| compound | symmetry | functional | λ_dip (reflectance) [nm] | reflectance at the local minimum of the reflection spectrum [%] |
|---|---|---|---|---|
| hexagonal CaYGa4 | No. 191 | DFT (r2SCAN) | 430 | 39 |
| orthorhombic WRu5 | No. 38 | DFT (r2SCAN) | 690 | 65 |
| tetragonal ScPt2In7 | No. 139 | DFT (r2SCAN) | 460 | 58 |
| tetragonal BaYGa | No. 129 | DFT (r2SCAN) | 400 | 43 |